HSE06-D3(BJ)//r2SCAN+rVV10 gives the etch reaction LaCl3(s) + iPrOH(g) → LaCl2(OiPr)(g) + HCl(g) of bulk solid LaCl₃ [P63/m] (remark: only r2SCAN+rVV10 has a lab check's verdict) an overall reaction energy, normalized per atom removed of 4.07 eV.